We ran rev-vdW-DF2 on a neutral missing Pt atom (site 1 of 5) in ordered PtSe1.4Te0.6 in P3m1 (supercell of 45 atoms) and found that its density of states within about 0.4 eV of the Fermi level is 0.344 states/eV per atom. We ran r2SCAN+SOC on an Al-for-Zn substitution (next to 12 Zn) in Zn7Ta in Fm-3m (sublattice concentration 1/28) (remark: doubtful) and found that its density of states within about 0.4 eV of the Fermi level is 0.285 states/eV per atom. When In3Rh2La3 in P-62m is calculated with HSE06, the density of states within about 0.4 eV of the Fermi level is 0.585 states/eV per atom, the shear modulus (Hill average) is 25.73 GPa, the Young's modulus (Hill average) is 68.78 GPa, the elastic constant C11 is 101.4 GPa, the elastic constant C12 is 55.67 GPa and the elastic constant C13 is 57.21 GPa. When Fe2Mg in P63/mmc is calculated with WC, the density of states within about 0.4 eV of the Fermi level is 0.957 states/eV per atom, the spin polarisation near the Fermi level is -29.22 % and the largest spin moment on one atom is 2.322 μB. We ran vdW-DF-cx on an Y-for-Hf substitution (6-fold site) in Hf3Si2 in P4/mbm (sublattice concentration 1/18) and found that its density of states within about 0.4 eV of the Fermi level is 0.686 states/eV per atom. When a Ge-for-Ta substitution in 2H-TaSe2 (sublattice concentration 1/8) is calculated with vdW-DF (remark: doubtful: the cells may differ in a second way, such as a distortion that only some of them made, so their differences needn't come from the stated change), the density of states within about 0.4 eV of the Fermi level is 0.627 states/eV per atom. When Pd3NiCo4Fe2 in P1 is calculated with PBEsol, the density of states within about 0.4 eV of the Fermi level is 1.031 states/eV per atom, the spin polarisation near the Fermi level is -56.94 %, the largest spin moment on one atom is 2.685 μB and the energy of mixing from FeCo2Ni2 and FeCo2Pd2 in the C2/m structure is 11.95 meV/atom. We ran r²SCAN on a neutral Al-on-Ru antisite defect in AlCu2Pt4Ru in P4/mmm (supercell of 32 atoms) and found that its density of states within about 0.4 eV of the Fermi level is 0.756 states/eV per atom. We ran HISS+SOC on Al3RuTi2 in P63/mmc and found that its density of states within about 0.4 eV of the Fermi level is 0.525 states/eV per atom. When InV4Nb in F-43m is calculated with rSCAN, the density of states within about 0.4 eV of the Fermi level is 1.157 states/eV per atom. When a neutral missing W atom (next to 4 Mo and 4 Ta) in Mo3W4Ta in Pmmm (supercell of 32 atoms) is calculated with LAK, the density of states within about 0.4 eV of the Fermi level is 0.458 states/eV per atom. We ran HSE06 on a neutral missing Cu atom in CuZr4P in P4/mcc (supercell of 24 atoms) and found that its density of states within about 0.4 eV of the Fermi level is 0.668 states/eV per atom. We ran BEEF-vdW on Sn substituting for Al in Y2CoAl in P4/mmm (1 in 8) and found that its density of states within about 0.4 eV of the Fermi level is 0.559 states/eV per atom, its spin polarisation near the Fermi level is 9.96 %, its net spin moment of the cell is 5.81 μB and its largest spin moment on one atom is 1.234 μB. When a Zr-for-Ta substitution in 211 MAX phase AlTa2C (2.78% Zr substitution) is calculated with PBEsol, the density of states within about 0.4 eV of the Fermi level is 0.307 states/eV per atom. When a Pb-for-Mo substitution in Ni5Mo in F-43m (sublattice concentration 1/4) is calculated with r²SCAN, the density of states within about 0.4 eV of the Fermi level is 1.059 states/eV per atom. We ran LDA on V6Cr5In in Immm and found that its density of states within about 0.4 eV of the Fermi level is 0.920 states/eV per atom. When WNb2HfN4 in P-6m2 is calculated with r²SCAN, the density of states within about 0.4 eV of the Fermi level is 0.349 states/eV per atom. When a Cl-for-O substitution (site 1 of 2) in RbFrO4 in C2/m (sublattice concentration 1/16) is calculated with HSE06, the density of states within about 0.4 eV of the Fermi level is 0.627 states/eV per atom. When Ru2Al3 in I4/mmm is calculated with vdW-DF-cx, the density of states within about 0.4 eV of the Fermi level is 0.351 states/eV per atom. When a neutral As self-interstitial in Te3As4 in C2/m (supercell of 42 atoms) is calculated with MS0, the density of states within about 0.4 eV of the Fermi level is 0.318 states/eV per atom. When a neutral Au-on-Zr antisite defect in Zn3AuNiRhZr3 in P3 (supercell of 27 atoms) is calculated with r2SCAN+rVV10, the density of states within about 0.4 eV of the Fermi level is 0.590 states/eV per atom. When IrBaO3 in C2/c is calculated with HSE06, the density of states within about 0.4 eV of the Fermi level is 0.409 states/eV per atom. When NiMoTiHf in P4mm is calculated with optPBE-vdW, the density of states within about 0.4 eV of the Fermi level is 0.882 states/eV per atom. We ran r²SCAN on a N-for-C substitution (site 1 of 2) in GaTa4C3 in P63/mmc (16.7% N substitution) and found that its density of states within about 0.4 eV of the Fermi level is 0.305 states/eV per atom. We ran HSE06 on AlLa5Mg4 in P4/mmm and found that its density of states within about 0.4 eV of the Fermi level is 0.803 states/eV per atom. We ran r2SCAN+rVV10 on an Au-for-Pd substitution in ZnPdCoSc in F-43m (sublattice concentration 1/8) and found that its density of states within about 0.4 eV of the Fermi level is 0.573 states/eV per atom, its spin polarisation near the Fermi level is -16.74 %, its net spin moment of the cell is 4.958 μB and its largest spin moment on one atom is 1.333 μB. We ran PBEsol on a neutral missing Pt atom (next to 7 Cu, 2 Ge and 3 Pt) in Cu5Pt4Ge in P-1 (supercell of 30 atoms) and found that its density of states within about 0.4 eV of the Fermi level is 0.353 states/eV per atom. When YPtAs in P63/mmc is calculated with optPBE-vdW, the density of states within about 0.4 eV of the Fermi level is 0.265 states/eV per atom. When Ni9GeSb2 in P4/mmm is calculated with HSE06, the density of states within about 0.4 eV of the Fermi level is 0.429 states/eV per atom. When a Cd-for-Mg substitution in La4Mg3 in Cmmm (sublattice concentration 1/12) is calculated with r2SCAN+SOC, the density of states within about 0.4 eV of the Fermi level is 1.292 states/eV per atom. When a neutral Au vacancy (8-fold site) in MgAu6 in P4/mmm (28-atom cell) is calculated with r²SCAN, the density of states within about 0.4 eV of the Fermi level is 0.259 states/eV per atom. We ran HSEsol on Au6Cu in P4/mmm and found that its density of states within about 0.4 eV of the Fermi level is 0.216 states/eV per atom.